Computed values

With LAK on r²SCAN geometries, we obtain for an O atom (bonded to 1 In, 1 Ga and 1 Zn; 3.05 Å from the defect) at an O vacancy holding one H (charge +1; as H on metal; the missing O was bonded to 2 In and 1 Ga; nearest metals Ga at 1.9 Å, In at 2.3 Å, In at 2.3 Å, Zn at 3.0 Å and In at 3.7 Å) in amorphous 1:2:1 indium-gallium-zinc oxide (remark: such values missed their lab check; a learned potential made the glass) a ¹⁷O quadrupole coupling constant (C_Q) of 5.17 MHz.
With r²SCAN + one-dimensional multiphonon theory with HSE06 coupling, we obtain for a C-on-O substitution (C_O) in HfO2 (Pca21, #29) (on the O site with 4 Hf neighbours at a mean 2.18 Å, net spin 1 μB at charge +3 and 0 μB at charge +2) (remark: it has rearranged away from the named sites; other routes probably dominate; such values missed their lab check badly, and real capture can be far faster) a direct multiphonon electron capture cross-section at room temperature, charge state +3 of 3.2e-20 cm².
Calculations on gaseous WMe5 (name: pentamethyltungsten) with binary-encounter-Bethe (BEB) theory on G0W0 levels//ωB97X-D3(BJ) (remark: not checked against measurements) yield a 50 eV total electron ionisation (EI) cross-section of 23.3 Å², a 70 eV total electron ionisation (EI) cross-section of 24.1 Å², a 100 eV total electron ionisation (EI) cross-section of 23.0 Å², a 200 eV total electron ionisation (EI) cross-section of 17.8 Å², a 500 eV total electron ionisation (EI) cross-section of 10.2 Å² and a 1000 eV total electron ionisation (EI) cross-section of 6.14 Å².
With rev-vdW-DF2, we obtain for RhO(EtCp) adsorbed on Rh(100) (remark: a bond is so stretched that an adsorbate may be little more than its pieces) a net atoms-in-molecules (AIM) charge of the adsorbate of -0.60 e, a work function shift on adsorption at 1 adsorbate per 1.16 nm² of -0.90 eV and a wavenumber of the stiffest harmonic adsorbate mode of 3075 cm^-1.
Calculations on WF6 adsorbed on AlN(10-10) with one NH2 on each top Al and one H on each top N (coverage 1.08 per nm², reacted: split into WNH2F5 (with NH2 from the surface, on N) and F (on Al), 1 W-F bond opened) with rev-vdW-DF2//r²SCAN+rVV10 (remark: not checked against measurements; other products may be lower) yield a ΔE_ads, reactive, from the gas phase (exothermic < 0) of -1.65 eV.
With RPBE//rev-vdW-DF2, we obtain for the reaction CH3C(O)CHC(CH2)O* → CH2C(O)CHC(CH2)O* + H* on Ir(100) (remark: not checked against measurements) a surface reaction energy ΔE, each adsorbate in its own cell of -0.36 eV.
Calculations on P42/nmc tetragonal ZrO2, La on 12.5% of cation sites, compensating O vacancies on 3.12% of O sites (clamped to the polar phase's (001) plane at 0% biaxial strain, in its own lowest orientation, one quasi-random Zr28La4O62 cell) with HSE06 on r²SCAN+rVV10 geometries (remark: the same calculation in r2SCAN+rVV10 missed its lab check; the polar phase is strongly distorted) yield a relative energy (polar Pca2_1 film = 0) of -21.1 meV per formula unit.
With RPBE//rev-vdW-DF2, we obtain for atomic C adsorbed on Ru/Si-terminated CsCl-type RuSi(110) precovered with 12.3 Si per nm² (0.97 nm² cell) (remark: the same calculation in rev-vdW-DF2 missed its lab check on clean surfaces) a formation energy relative to CH4(g) and H2(g) of 2.35 eV and an adsorption energy relative to that on the clean surface (positive = destabilized) of -0.39 eV.
With HSE06+rVV10 on r²SCAN+rVV10 geometries, we obtain for one Pb atom on free-standing monolayer 1H-MoS2 with Re in place of one Mo (where it lands, in a periodic sheet of 81 atoms) (remark: the spin state depends on the k-mesh) a highest occupied eigenvalue aligned to the electrostatic vacuum potential on the atom's side of -4.39 eV and a LUMO energy relative to the vacuum level on the atom's side of -4.02 eV.
Calculations on interstitial carbon near the 4H-SiC(0001)/Al2O3 interface (1.7 Å into the 4H-SiC from interface 2, the C face, (000-1), of 4H-SiC against Al2O3, bonded to 2 C at charge +2, bonded to 2 C + 1 Si at charge -2) with TASK (remark: one site in one model; includes a wider rearrangement of the stack; the defect moves or rebonds away from this site; not converged with the cell's size; the same calculation in HSE06 missed its lab check) yield an effective Hubbard correlation energy U of the defect at charge +1 of 0.05 eV, an effective Hubbard correlation energy U of the defect at charge 0 of 0.30 eV and an effective Hubbard correlation energy U of the defect at charge -1 of 0.90 eV.
With r²SCAN with HSE06 band edges, we obtain for a Se-on-O substitution (Se_O) in C-type Y2O3 (in the growth that favours it most, with chemical potentials relative to the elements of -4.2 eV for Se and -6.46 eV for O) (remark: not checked against measurements) a defect formation energy at the valence band maximum (q = +3) of -1.50 eV.
Calculations on O at the Σ13(510)[001] symmetric tilt GB in bcc W (interstitial, 3.91 solute atoms per nm²) with r²SCAN + Landauer transport (remark: this method missed its lab check on pure metals' clean boundaries; may not be converged) yield a solute contribution to the specific grain boundary resistance of 0.738 fΩ m², a resistance–area product (RA) of 1.53 fΩ m², a mean electron reflectivity of 57.3 % and a Landauer G/A of 0.3754 ×10¹⁵ S/m².
Calculations on the aqueous cleavage of the Si-O bond of Si(OH)3-OB(OH)3⁻ (a cluster model of borosilicate glass) by HO2⁻ (keeping its O-O bond) (3 further explicit waters, etchant at 1 mol/L, associative path) with ωB97M-V/SMD//B3LYP-D4 (remark: this method missed its lab check; continuum solvation is poor at so high a charge) yield a relative electronic energy of the pre-reactive complex (separated reactants set to zero) of -76.9 kJ/mol, a relative electronic energy of TS1 (Si–O bond forming, separated reactants = 0) of -42.7 kJ/mol, an electronic energy of the adduct intermediate relative to the separated reactants of -57.5 kJ/mol, an E_el(TS2, Si–O breaking and 2 H transfers) − E_el(separated reactants) of -5.8 kJ/mol and an electronic energy of the post-reactive complex measured from the reactants at infinite separation of -51.1 kJ/mol.
With r²SCAN+rVV10, we obtain for a bilayer of BiTeCl (Te-Bi-Cl from the bottom) in AbC AbC stacking (sites lettered from the bottom, anions in capitals) (remark: not checked against measurements) a ΔV (top vacuum − bottom vacuum) of -1933.0 mV and a net electron gain of the top layer from the bottom layer of -1.27 ×10¹² cm⁻².
With RPBE, we obtain for a boron adatom on nickel (100) a closest Ni separation at the energetically most favourable adsorption site of 1.92 Å, an adatom z coordinate at its ground-state site, with the clean surface's topmost atom at z = 0 of 0.48 Å, a Bader partial charge at the energetically preferred site of -0.14 e and an adatom local spin magnetic moment, magnitude, by Hirshfeld analysis at the energetically most favourable site of 0.06 Bohr magnetons.
With r2SCAN, we obtain for the recoil ejection of SiH3 from the surface of Si(110), with one H on each top Si atom, then modified (added H: 6.4 per nm²) (kick along the outward normal to the group SiH3 as a whole, which has 1 Si-Si bond to the surface and whose Si lies 1.36 Å below the highest atom, 1.25 nm² cell at 0 K) (remark: this method missed its lab check on differences between elements' cohesive energies) an E_removal (neutral SiH3 to infinite separation, unrelaxed) of 3.10 eV.